DFT results

## NiBi (space group No. 63), single tin impurity atom
DFT-r2SCAN results
remark: it replaces Bi; with a chemical potential of 0.0 eV for the replaced atom
solution energy relative to the elemental solute: -0.37 eV

## Rh4Si5 (space group No. 11), single copper impurity atom
DFT-r2SCAN results
remark: it replaces Si; with a chemical potential of -0.1 eV for the replaced atom
solution energy relative to the elemental solute: -0.02 eV

## Ti2AlN (space group No. 194), single copper impurity atom
DFT-r2SCAN results
remark: it replaces Al; with a chemical potential of -0.78 eV for the replaced atom
solution energy relative to the elemental solute: 0.35 eV

## anti-ThCr2Si2-type Gd2BiO2, single calcium impurity atom
DFT-r2SCAN results
remark: it replaces Gd; with a chemical potential of -2.88 eV for the replaced atom
solution energy relative to the elemental solute: -1.88 eV

## alpha-MoSi2 (space group No. 139), single arsenic impurity atom
DFT-r2SCAN results
remark: it replaces Si; with a chemical potential of -0.55 eV for the replaced atom
solution energy relative to the elemental solute: 0.45 eV

## WC-type NbN, dilute zirconium-for-niobium substitution (Zr(Nb))
DFT-r2SCAN results
remark: with a chemical potential of -1.63 eV for the replaced atom
solution energy relative to the elemental solute: -1.88 eV

## D019 Fe3Sn (space group No. 194), single chromium impurity atom
DFT-r2SCAN results
remark: it replaces Fe; with a chemical potential of 0.0 eV for the replaced atom
solution energy relative to the elemental solute: 0.54 eV

## CrNiP (space group Pnma), dilute Sb solute
DFT-r2SCAN results
remark: it replaces P; with a chemical potential of -1.84 eV for the replaced atom
solution energy relative to the elemental solute: 0.64 eV

## tetragonal Mo5Si3 (space group No. 140), single platinum impurity atom
DFT-r2SCAN results
remark: it replaces Si; with a chemical potential of -0.75 eV for the replaced atom
solution energy relative to the elemental solute: 0.01 eV

## fluorite-type CoSi2 (space group Fm-3m), dilute Al solute
DFT-r2SCAN results
remark: it replaces Si; with a chemical potential of -0.25 eV for the replaced atom
solution energy relative to the elemental solute: -0.04 eV

## SrRh2Ge2 (space group No. 139), single barium impurity atom
DFT-r2SCAN results
remark: it replaces Sr; with a chemical potential of -2.02 eV for the replaced atom
solution energy relative to the elemental solute: -1.64 eV

## V2GaC MAX phase, dilute oxygen-for-carbon substitution (O(C))
DFT-r2SCAN results
remark: with a chemical potential of -1.49 eV for the replaced atom
solution energy relative to the elemental solute: -3.33 eV

## Pd16S7 (space group No. 217), single silicon impurity atom
DFT-r2SCAN results
remark: it replaces S; with a chemical potential of -0.89 eV for the replaced atom
solution energy relative to the elemental solute: -1.00 eV

## ScHf4N5 (space group I4/m), dilute Si solute
DFT-r2SCAN results
remark: it replaces N; with a chemical potential of -3.46 eV for the replaced atom
solution energy relative to the elemental solute: 2.62 eV

## GdRu2SiC (space group No. 63), single aluminum impurity atom
DFT-r2SCAN results
remark: it replaces Si; with a chemical potential of -2.25 eV for the replaced atom
solution energy relative to the elemental solute: -1.25 eV

## La3HfBi5 (space group P63/mcm), dilute Cu solute
r2SCAN+rVV10 results
remark: it replaces Hf; with a chemical potential of -0.98 eV for the replaced atom
solution energy relative to the elemental solute: 1.29 eV

## L10 FePt (space group P4/mmm), dilute Rh solute
DFT-r2SCAN results
remark: it replaces Pt; with a chemical potential of -0.61 eV for the replaced atom
solution energy relative to the elemental solute: -0.21 eV

## β-V3S, single aluminum impurity atom
DFT-r2SCAN results
remark: it replaces S; with a chemical potential of -2.64 eV for the replaced atom
solution energy relative to the elemental solute: -0.34 eV

## Ti6Sn2O (space group No. 164), single silver impurity atom
DFT-r2SCAN results
remark: it replaces Sn; with a chemical potential of -1.06 eV for the replaced atom
solution energy relative to the elemental solute: 0.44 eV

## TiPt8 (space group No. 139), single tellurium impurity atom
DFT-r2SCAN results
remark: it replaces Ti; with a chemical potential of -4.39 eV for the replaced atom
solution energy relative to the elemental solute: 0.49 eV

## ω-Ti, single copper impurity atom
DFT-r2SCAN results
remark: it replaces Ti
solution energy relative to the elemental solute: 0.47 eV
solution energy at the solubility limit: 0.81 eV
volume change of the host lattice: -5.1 Å³ per solute atom

## rhombohedral B13C2, single aluminum impurity atom
DFT-r2SCAN results
remark: it replaces C; with a chemical potential of -0.69 eV for the replaced atom
solution energy relative to the elemental solute: -0.74 eV

## La5Ir2 (space group No. 15), single tin impurity atom
DFT-r2SCAN results
remark: it replaces Ir; with a chemical potential of -2.08 eV for the replaced atom
solution energy relative to the elemental solute: -1.53 eV

## Sr2Bi2Ti2OF2 (space group No. 139), single selenium impurity atom
DFT-r2SCAN results
remark: it replaces Bi; with a chemical potential of -0.5 eV for the replaced atom
solution energy relative to the elemental solute: -2.16 eV

## Sc2Rh5ZnB2 (space group No. 127), single aluminum impurity atom
DFT-r2SCAN results
remark: it replaces Zn; with a chemical potential of -1.38 eV for the replaced atom
solution energy relative to the elemental solute: -2.68 eV

## Nb, single tellurium impurity atom
DFT-r2SCAN results
remark: it replaces Nb
solution energy relative to the elemental solute: -0.69 eV
solution energy at the solubility limit: 0.34 eV
volume change of the host lattice: 2.5 Å³ per solute atom
vacancy–solute binding energy at the most strongly binding neighbor site: 0.69 eV

## perovskite SrIrO3 (space group Pnma), dilute Si solute
DFT-r2SCAN results
remark: it replaces Ir; with a chemical potential of 0.0 eV for the replaced atom
solution energy relative to the elemental solute: -5.31 eV

## W2N (space group P63/mmc), dilute Sc solute on W's site
DFT-r2SCAN results
remark: with a chemical potential of 0.0 eV for the replaced atom
solution energy relative to the elemental solute: -0.94 eV

## AlTi3N4 (space group Pm-3m), dilute O solute on N's site
DFT-r2SCAN results
remark: with a chemical potential of -2.84 eV for the replaced atom
solution energy relative to the elemental solute: -4.54 eV

## FeCo3 (space group Fm-3m), dilute Mo solute
DFT-r2SCAN results
remark: it replaces Fe; with a chemical potential of -0.44 eV for the replaced atom
solution energy relative to the elemental solute: 1.04 eV

## tetragonal Nb5Ge3, single arsenic impurity atom
DFT-r2SCAN results
remark: it replaces Ge; with a chemical potential of -1.01 eV for the replaced atom
solution energy relative to the elemental solute: -1.32 eV

## Ti3SiC2 MAX phase, single gallium impurity atom
DFT-r2SCAN results
remark: it replaces Si; with a chemical potential of -0.65 eV for the replaced atom
solution energy relative to the elemental solute: -0.71 eV